DFT results

| Crystal | Space group | Theory | N(E) within ~0.4 eV of EF [states/eV per atom] |
|---|---|---|---|
| Y9CuPd23Au3 | Cm | PBEsol | 0.477 |